crystal  symmetry  case  theory  remark  result
initially bare anatase TiO2(001), after adsorbing 3.1 HBr per nm²  -  1.28 nm² cell  r²SCAN+rVV10  a rebuilt layer, which a real surface needn't reach; from a provisional projection; the starting surface has a lower form  mean ICOHP of the intact back bonds to O before the modification (surface Ti bonded to 1 Br of the added atoms) -4.66 eV; mean ICOHP of the intact back bonds to O after the modification (surface Ti bonded to 1 Br of the added atoms) -4.65 eV
clean bixbyite In$_2$O$_3$(111)  -  ligand transfer O* + SOF2 → O-SOF* + F*, which hands F to a top In atom (originally bonded to 5 O), surface unit cell of 1.78 nm²  RPBE//r²SCAN+rVV10  not checked against measurements; a higher saddle may lie on the way  transition-state energy (relative to the separated reactants) 0.95 eV; reverse barrier 0.65 eV
H-covered Ru(0001) (θ = 1 ML, fcc sites)  -  N atom (in C16H41HfN4, which has no bond to the surface; bonded to H, 2 C and Hf) of reacted Hf(NEt2)4 (turned into C16H41HfN4 (with H from the slab, with no bond to the surface)), areal coverage of 0.63 per square nanometer  PBEsol ΔSCF on r²SCAN+rVV10 geometries  its lab check passed, but had no case like this; other products may be lower; the hole is probably overscreened in this small cell  core-level N 1s binding energy (from the Fermi level, calibrated to one measured line) 400.75 eV
first transition state (TS1) along the pathway by which H3PO4 breaks the Al–N bond of AlCl2(H2O)-NHAl(OH)2(H2O) (a cluster representing AlN) in water  -  3 further explicit waters, etchant at 1 mol/L, a path on which the metal first binds the new group; at this point: Al-O forms  B3LYP-D4/C-PCM  -  Al-N distance (bond to the leaving group) 1.893 Å; magnitude of the imaginary frequency 97 cm-1; Al-O distance (forming bond) 2.598 Å; angle between the forming bond and the bond to the leaving group 78 degrees
glassy La$_2$Hf$_2$O$_7$  -  reaction Hf-O + NH3 → Hf-NH2 + H-O of one molecule with one Hf-O bond, one site chosen for a low-lying TS, bond length 2.03 Å, attacked Hf neighbors: 6 O, leaving O neighbors: 1 Hf + 3 La, angles to the bond: 87°, 95°, 96°  PBE0-D3(BJ) on r²SCAN+rVV10 geometries  a learned potential made the glass; the attacked bond doesn't fully break  calculated gap of the cell at Γ (in the product) 6.05 eV
amorphous indium-zinc oxide (2:1 In:Zn)  -  O atom (bonded to 2 In and 1 Zn; 2.87 Å from the defect) at an O vacancy holding two H (charge +2; as one H on metal and a hydroxyl; the missing O was bonded to 4 In; nearest metals In at 1.9 Å, In at 2.4 Å, In at 2.5 Å, In at 2.9 Å and Zn at 3.5 Å)  r2SCAN meta-GGA  such values missed their lab check; a learned potential made the glass  quadrupole coupling C_Q of ¹⁷O 5.25 MHz; field-gradient asymmetry η 0.62
Ta  Im$\bar{3}$m  randomly distributed Ru_Ta substitutional defects, c = 3.0/100 per lattice site  GGA-PBEsol  -  typical distance from Ru to the nearest Ru 4.70 Å; typical distance from Ru to the nearest Ta 2.75 Å; typical distance from Ta to the nearest Ta 2.81 Å
amorphous gallium-zinc oxide (1:5 Ga:Zn)  -  Zn atom (bonded to 4 O at 1.89 to 2.11 Å) (the highest in coupling of 3 such), pristine, quenched model 3  HSE06 on r²SCAN geometries  such values missed their lab check; a learned potential made the glass  quadrupole coupling C_Q of ⁶⁷Zn 26.0 MHz
H interstitial in amorphous In-Sn-Zn-O (In:Sn:Zn = 4:1:1)  -  -  r2SCAN meta-GGA  a learned potential made the glass; not checked against measurements  standard deviation over sites of the lowest single-hop barrier (charge +1, the proton moves to another O) 0.22 eV
Si$_{0.5}$Ge$_{0.5}$(100)-2×1 with one H saturating the dangling bond of each dimer atom  -  etch step (*Ge)(*Si)GeF2 + HF(g) + H2O(g) → (*Si)GeF3 + *GeH + H2O(g) (HF breaking the Ge-Ge back bond, with H2O as the proton's relay; once the site has reacted with 1 HF), at the Ge initially bonded to F at 1.75 and 1.77 Å, Si at 2.39 Å and Ge at 2.42 Å, breaking its 2.42 Å bond, 1.22 nm² cell  rev-vdW-DF2//r²SCAN+rVV10  r2SCAN+rVV10 missed its lab check on barriers; one random arrangement of the alloy  activation barrier (from the adsorbed state) 1.72 eV; transition-state energy (relative to the separated reactants) 0.79 eV; reverse barrier (from the adsorbed products) 1.07 eV
monoclinic ZrO$_2$  P2$_1$/c  Zr-site Si neighboring Zr-site Mg, charge -2, C1 symmetry, local vibrational mode: the highest of 3  RPBE at r²SCAN's lattice  its lab check passed, but had no case like this; the structure may be metastable in r2SCAN  harmonic wavenumber 885 cm-1
4H-SiC  -  Si-site Mg neighboring Si-site Be, both defect sites at hexagonal (h) Si positions, net magnetization 2 μB in charge state 0 and 1 μB in charge state -1, with charge state -1 in a metastable structure  HSE06 hybrid DFT  the spin is unsure; the carrier changes its orbital on the way; from an extrapolated curve; such barriers missed their lab check, and real ones can be far lower  classical capture barrier from the configuration-coordinate curves (hole capture at charge -1) 0.15 eV
TS of the protolysis MoBr$_4$(g) + CH$_3$OH(g) → Mo(CH$_3$O)Br$_3$(g) + HBr(g)  -  on the triplet potential energy surface  ωB97X-D3(BJ)  -  magnitude of the imaginary frequency 708 cm-1; total Hirshfeld charge on the first reactant's atoms -0.06 e; net spin population on the first reactant's atoms 1.95
reaction Pt(CH3)2(CO)2* → Pt(CH3)(CO)2* + CH3* on Si-terminated PtSi(011) (axes b < a < c) precovered with 3.8 CH3 per nm²  -  1.58 nm² surface supercell  harmonic transition-state theory on RPBE//rev-vdW-DF2  may be too fast, as any rise to the separated fragments isn't counted; the reactant is unbound in this method, so this means little  log10 of the forward rate constant in s⁻¹ (200 °C) 6.9; log10 of the forward rate constant in s⁻¹ (300 °C) 7.8; log10 of the forward rate constant in s⁻¹ (400 °C) 8.5
pristine (0001) facet of Co  -  ordered monolayer of the alkyne C8H6 (R-C≡CH → RCC* + ½ H2, R = phenyl), surface density 3.81 molecules per nm², 2 in each cell  rev-vdW-DF2  this kind of calculation missed its lab check; such tilts were far too large  mean tilt of the tails from the surface normal 27 degrees
amorphous In-Ga oxide (In:Ga = 1:5)  -  O atom (bonded to 3 Ga; to 1 In and 3 Ga without the defect; 2.79 Å from the defect) at an O vacancy holding two H (charge +2; as one H on metal and a hydroxyl; the missing O was bonded to 3 Ga; nearest metals Ga at 1.8 Å, Ga at 2.1 Å, Ga at 2.1 Å, Ga at 3.1 Å and Ga at 3.6 Å)  LAK on r²SCAN geometries  such values missed their lab check; a learned potential made the glass  quadrupole coupling C_Q of ¹⁷O 5.14 MHz